Computed values

Crystal & Symmetry & Functional & Remark & Bulk over shear modulus & Longitudinal sound speed [km/s] & Transverse sound speed [km/s] & Mean sound speed [km/s] & Debye temperature [K] & Minimum lattice thermal conductivity [W/(m K)] \\
\hline
Zr$_{2}$PtGa$_{8}$ & No. 123 & r2SCAN meta-GGA & metallic, and in good metals electrons carry most of the heat & 2.62 & 4.51 & 2.27 & 2.54 & 293 & 0.75 \\
mangangordonite (MnAl$_{2}$(PO$_{4}$)$_{2}$(OH)$_{2}$·8H$_{2}$O) & - & r²SCAN+U & - & 1.77 & 6.65 & 3.78 & 4.20 & 620 & 1.9 \\
La7Zn & Fm-3m & r2SCAN meta-GGA & metallic, and in good metals electrons carry most of the heat & 1.67 & 2.75 & 1.59 & 1.76 & 164 & 0.32 \\
Al4CON2 & I-42m & r2SCAN meta-GGA & - & 1.70 & 10.3 & 5.92 & 6.57 & 885 & 2.5 \\
La$_{2}$MgC & No. 194 & r2SCAN meta-GGA & metallic, and in good metals electrons carry most of the heat & 2.97 & 3.33 & 1.60 & 1.80 & 177 & 0.40 \\
Bi12SnO20 & I23 & r2SCAN meta-GGA & - & 1.78 & 3.41 & 1.93 & 2.15 & 252 & 0.63 \\
MgHfIrPt & No. 119 & r2SCAN meta-GGA & metallic, and in good metals electrons carry most of the heat & 2.22 & 4.50 & 2.39 & 2.67 & 313 & 0.80 \\
C12H12N2Te2 & P-1 & r²SCAN+rVV10 & - & 1.89 & 2.82 & 1.57 & 1.75 & 232 & 0.66 \\